Calculated properties

Calculations on Nb5In (space group P4/mmm) (+3.6% biaxial strain in the (001) plane, other dimensions held) with r2SCAN+D3(BJ)-ATM yield a near-Fermi-level density of states (DOS, window half-width ≈ 0.2 eV) of 0.789 states/eV per atom, an energy difference ΔE with respect to the unstrained lattice of 52.77 meV per atom and an average of the two in-plane principal stresses (tension taken as positive) of 11.70 GPa. With rev-vdW-DF2, we obtain for hexagonal CMo2Zn2 (space group P63/mmc, No. 194) a near-Fermi-level density of states (DOS, window half-width ≈ 0.2 eV) of 0.798 states/eV per atom. Calculations on L12 Fe3Ga (space group Pm-3m, No. 221) (-1% biaxial strain in the (001) plane) with DFT-r2SCAN yield a near-Fermi-level density of states (DOS, window half-width ≈ 0.2 eV) of 0.391 states/eV per atom, an average electron speed at the Fermi level of 3.600 10⁵ m/s, a spin polarization near the Fermi level of -43.01 %, a maximum spin magnetic moment on a single atom of 2.591 μB, an energy difference ΔE with respect to the unstrained lattice of 0.957 meV per atom and an average of the two in-plane principal stresses (tension taken as positive) of -1.374 GPa. Measurements on unstrained Fe3Ga (Fm-3m) find an ordered moment of 2.18 μB (for Fe, 298 K, site D). With DFT-HSE06, we obtain for tetragonal CsIn2KPb2 (space group P4mm, No. 99) (+1.12% shear strain between [100] and [001]) (remark: doubtful) a near-Fermi-level density of states (DOS, window half-width ≈ 0.2 eV) of 0.105 states/eV per atom.